Computed values

formula	symmetry	theory	remark	result
Mn2Mo3Pt2Ni3	P4/mmm	PBEsol+DMFT	-	long-time d-shell moment in the paramagnet (maximum over sites) 3.534 μB; max. instantaneous d moment 3.697 μB
Co4Ag3	I4/mmm	PBEsol+DMFT	-	long-time d-shell moment in the paramagnet (maximum over sites) 1.115 μB; max. instantaneous d moment 1.698 μB; mass enhancement m*/m 3.449
Ba₂CoPtN	P4/mmm, tetragonal	PBEsol+DMFT	not the ground state	long-time d-shell moment in the paramagnet (maximum over sites) 1.663 μB; max. instantaneous d moment 1.998 μB
PdAu₂	Cmmm, orthorhombic	PBEsol+DMFT	-	long-time d-shell moment in the paramagnet (maximum over sites) 0.015 μB; max. instantaneous d moment 0.619 μB; mass enhancement m*/m 1.020